DFT results

* hexagonal NdAuPb [#194]: r²SCAN+D3(BJ) density of states N(E) averaged over approximately E_F ± 0.2 eV 1.772 states/eV per atom, spin polarization P close to the Fermi level 80.00 %, maximum local spin moment 3.188 Bohr magnetons
* orthorhombic In3GaN3Sb [#25]: PBE density of states N(E) averaged over approximately E_F ± 0.2 eV 0.135 states/eV per atom
* orthorhombic Sc2AuAlGe2 [#25]: PBEsol density of states N(E) averaged over approximately E_F ± 0.2 eV 0.442 states/eV per atom
* orthorhombic MoGeSi [#63]: PBEsol (remark: doubtful) density of states N(E) averaged over approximately E_F ± 0.2 eV 0.140 states/eV per atom
* monoclinic HfTi3Si2Ge2 [#6], +1% uniaxial strain along [100]: LDA density of states N(E) averaged over approximately E_F ± 0.2 eV 0.294 states/eV per atom
* tetragonal Ru3Co2Ni3 [#115]: PBE density of states N(E) averaged over approximately E_F ± 0.2 eV 1.479 states/eV per atom, spin polarization P close to the Fermi level -20.90 %, maximum local spin moment 1.249 Bohr magnetons
* B20 PtAl [P213]: PBEsol (remark: doubtful) density of states N(E) averaged over approximately E_F ± 0.2 eV 0.166 states/eV per atom
* trigonal PdNiIn3 [#156], +1.5% uniaxial strain along [0001], other dimensions held: PBEsol density of states N(E) averaged over approximately E_F ± 0.2 eV 0.306 states/eV per atom, longitudinal stress in uniaxial tension (+) or compression (−) 3.020 GPa
* orthorhombic Cd2PbSnS4 [#65], on the lattice of Hg2PbSnS4: PBEsol density of states N(E) averaged over approximately E_F ± 0.2 eV 0.178 states/eV per atom
* tetragonal WCu [#129], -0.8% biaxial strain in the (100) plane: PBEsol density of states N(E) averaged over approximately E_F ± 0.2 eV 0.537 states/eV per atom, avg. Fermi velocity v_F 3.979 10⁵ m/s, E_strained − E_unstrained 1.759 meV atom⁻¹, average in-plane stress (tensile positive) -2.327 GPa
* rhombohedral ZrWTi2C4 [#166], -3% biaxial strain in the (0001) plane: r2SCAN density of states N(E) averaged over approximately E_F ± 0.2 eV 0.221 states/eV per atom, E_strained − E_unstrained 37.78 meV atom⁻¹, average in-plane stress (tensile positive) -19.02 GPa
* trigonal Ba2TiVS6 [#164], +2% biaxial strain in the (0001) plane, other dimensions held: PBEsol (remark: doubtful) density of states N(E) averaged over approximately E_F ± 0.2 eV 0.362 states/eV per atom, spin polarization P close to the Fermi level 46.69 %
* trigonal Ga2Al2N3As [#156], +2.4% shear strain between [0001] and [1-100]: PBE+D3(BJ) (remark: doubtful: the average over energy may be far from the value at the Fermi level itself, and can even change the other way) density of states N(E) averaged over approximately E_F ± 0.2 eV 0.113 states/eV per atom
* cubic LaFeS3 [#221]: PBE density of states N(E) averaged over approximately E_F ± 0.2 eV 0.768 states/eV per atom, spin polarization P close to the Fermi level -69.45 %, maximum local spin moment 2.360 Bohr magnetons
* Lu2Pd2Pb [P4/mbm]: LDA (VWN) density of states N(E) averaged over approximately E_F ± 0.2 eV 0.539 states/eV per atom
* tetragonal ZrWN2 [#123], at 3 GPa: PBEsol density of states N(E) averaged over approximately E_F ± 0.2 eV 0.496 states/eV per atom, avg. Fermi velocity v_F 6.324 10⁵ m/s